Calculations on Hf3BN2 (Immm) with TM yield a calculated band gap of 0.00 eV.

With optB88-vdW+SOC, we obtain for Mn3Pd2 (P4/mmm, No. 123) (remark: not the ground state; doubtful) a density of states within about 0.2 eV of the Fermi level of 0.797 states/eV per atom, a largest spin moment on one atom of 3.764 μB and a largest orbital moment on one atom, in size of 0.028 μB.

Calculations on CoO2Se2Sr2Zn (P3m1, No. 156) (-1.5% axial strain in the [11-20] direction) with PBEsol (remark: not the ground state) yield a lowest optical phonon at the zone centre (negative if imaginary) of 56.80 cm⁻¹.

Calculations on AgPt2Ru (P4/mmm, No. 123) with PBEsol yield an elastic Debye temperature of 323.8 K.

Calculations on La2CdAl7 (P4mm) with HSE06 yield a bulk modulus of 71 GPa.

With PET-OMat-S (machine-learned potential), we obtain for Be4OSe3 (P-43m, No. 215) (+2% axial strain in the [110] direction) a volume of 14.5 Å³/atom.

With LDA, we obtain for chalcopyrite CuGaSe2 (remark: doubtful: the gap is so narrow that the bands may be crossed or inverted) a calculated band gap of 0.09 eV. When it is measured, the band gap is 1.68 eV (bulk).

With r2SCAN+rVV10, we obtain for BaSb2Te4 (R-3m, No. 166) a density of 5.952 g/cm³, a mean distance to the nearest neighbour of 3.140 Å, a lattice constant a of 4.444 Å, a lattice constant c of 43.62 Å and a mean distance from the Sb site to its 6 nearest neighbours of 3.124 Å.

With LDA, we obtain for Hf2S6Ti (P-3m1, No. 164) (+2% biaxial strain parallel to (0001)) (remark: doubtful: the gap is so narrow that the bands may be crossed or inverted) a calculated smallest direct gap of 0.152 eV.

With HSE06+BSE, we obtain for antifluorite Li2Te a refractive index at 589 nm with excitons of 2.546.

Calculations on NaRbS2Zn (C2/c, No. 15) (+3.6% shear deformation between [010] and [100]) with RS-DDH+SOC yield a calculated band gap of 4.20 eV.

With PBEsol, we obtain for MoSi (P213, No. 198) a phonon-limited resistivity at 300 K of 76.8 μΩ cm.